DFT results

Calculations on ZnCdSn<sub>2</sub>As<sub>2</sub>P<sub>2</sub> [P1] with DFT (r2SCAN) yield a transverse speed of sound in a polycrystal of 2.552 km/s and an elastic Debye temperature of 288.0 K.
With DFT-PBEsol, we obtain for SnGe<sub>2</sub>O<sub>6</sub> [C2] a transverse speed of sound in a polycrystal of 1.734 km/s and an elastic Debye temperature of 235.2 K.
Calculations on SnSi3O8 [P2] with SevenNet-0+D3(BJ) (machine-learned potential) yield a transverse speed of sound in a polycrystal of 4.932 km/s and an elastic Debye temperature of 792.1 K.
Calculations on Pd<sub>3</sub>PtS<sub>4</sub> [Fmmm] with MACE-MPA-0 (machine-learned potential) yield a transverse speed of sound in a polycrystal of 1.875 km/s and an elastic Debye temperature of 235.4 K.
With DFT-PBE, we obtain for ordered AlAs<sub>0.75</sub>P<sub>0.25</sub> [Pm-3m] a transverse speed of sound in a polycrystal of 2.896 km/s and an elastic Debye temperature of 367.5 K.
Calculations on YInSc<sub>5</sub>N<sub>7</sub> [Cm] with PET-MAD-S 1.6+D3(BJ) (machine-learned potential) yield a transverse speed of sound in a polycrystal of 5.192 km/s and an elastic Debye temperature of 748.5 K.
With PET-MAD-S 1.6 (machine-learned potential), we obtain for SrCa<sub>3</sub>Hg<sub>2</sub>Sn<sub>2</sub> [P-4m2] a transverse speed of sound in a polycrystal of 2.415 km/s and an elastic Debye temperature of 257.4 K.
With DFT-PBEsol, we obtain for GaScIn<sub>2</sub>O<sub>6</sub> [R3] a transverse speed of sound in a polycrystal of 3.369 km/s and an elastic Debye temperature of 495.3 K.
Calculations on ordered Ba<sub>0.5</sub>Sr<sub>0.5</sub> [Pm-3m] with DFT (r2SCAN) yield a transverse speed of sound in a polycrystal of 1.299 km/s and an elastic Debye temperature of 109.6 K.
Calculations on Ga4Sb3As [P-43m] with PET-OMat-S (machine-learned potential) yield a transverse speed of sound in a polycrystal of 2.390 km/s and an elastic Debye temperature of 258.5 K.
Calculations on ordered CdSe<sub>0.5</sub>S<sub>0.5</sub> [P-4m2] with DFT (r2SCAN) yield a transverse speed of sound in a polycrystal of 1.771 km/s and an elastic Debye temperature of 197.8 K.
Calculations on Zn<sub>7</sub>Hg<sub>2</sub>S<sub>3</sub>Te<sub>6</sub> [Cm] with PET-OMat-S (machine-learned potential) yield a transverse speed of sound in a polycrystal of 1.893 km/s and an elastic Debye temperature of 207.8 K.
Calculations on HfTiV<sub>2</sub>O<sub>8</sub> [Pm] with MACE-MPA-0 (machine-learned potential) yield a transverse speed of sound in a polycrystal of 2.533 km/s and an elastic Debye temperature of 324.5 K.
Calculations on Mg8Si3Ge [Pm-3m] with DFT (LDA) yield a transverse speed of sound in a polycrystal of 4.587 km/s and an elastic Debye temperature of 546.0 K.
Calculations on ordered Sn<sub>0.375</sub>Si<sub>0.125</sub>Ge<sub>0.5</sub> [P-43m] with GFN1-xTB (tight binding) yield a transverse speed of sound in a polycrystal of 2.141 km/s and an elastic Debye temperature of 239.7 K.
With MACE-MPA-0 (machine-learned potential), we obtain for Y<sub>2</sub>ScIn<sub>2</sub>N<sub>5</sub> [Immm] a transverse speed of sound in a polycrystal of 3.974 km/s and an elastic Debye temperature of 551.4 K.
With PET-MAD-S 1.6+D3(BJ) (machine-learned potential), we obtain for BaSr<sub>7</sub>Zn<sub>4</sub>S<sub>12</sub> [Pm] a transverse speed of sound in a polycrystal of 2.789 km/s and an elastic Debye temperature of 321.5 K.
Calculations on Cd<sub>4</sub>ZnS<sub>3</sub>Se<sub>2</sub> [Imm2] with DFT (LDA) yield a transverse speed of sound in a polycrystal of 1.955 km/s and an elastic Debye temperature of 226.3 K.
With DFT-PBE, we obtain for Al<sub>4</sub>PAs<sub>2</sub>Sb [P-42m] a transverse speed of sound in a polycrystal of 3.288 km/s and an elastic Debye temperature of 375.0 K.
With MACE-MPA-0 (machine-learned potential), we obtain for Cs<sub>2</sub>NaLiSiO<sub>4</sub> [P1] a transverse speed of sound in a polycrystal of 1.824 km/s and an elastic Debye temperature of 232.0 K.
Calculations on ScLaBiAlO<sub>6</sub> [R3] with DFT (LDA) yield a transverse speed of sound in a polycrystal of 3.413 km/s and an elastic Debye temperature of 497.8 K.
Calculations on Cd<sub>3</sub>AlGaSnO<sub>8</sub> [Cm] with MACE-MPA-0 (machine-learned potential) yield a transverse speed of sound in a polycrystal of 2.471 km/s and an elastic Debye temperature of 352.6 K.
With SevenNet-l3i5 (machine-learned potential), we obtain for Ba<sub>4</sub>ZrTiSn<sub>2</sub>O<sub>12</sub> [I4/mmm] a transverse speed of sound in a polycrystal of 3.774 km/s and an elastic Debye temperature of 512.0 K.
Calculations on HfZrNbGeO<sub>8</sub> [P222] with MACE-MPA-0 (machine-learned potential) yield a transverse speed of sound in a polycrystal of 3.450 km/s and an elastic Debye temperature of 520.3 K.